First-principles data

rhombohedral Au4PCl (No. 166) / r²SCAN+rVV10 / volumetric mass density 9.72 g/cc / energy above the convex hull of competing phases 281 meV/atom / cohesive energy 3.29 eV per atom